First-principles data

[ωB97M(2)//PBE0-D3(BJ)] gas-phase reaction Mg(NEt2)2 + NH3 → Mg(NH2)(NEt2) + HNEt2 (remark: not checked against measurements): enthalpy change of the reaction at 298 K = 3.7 kJ mol⁻¹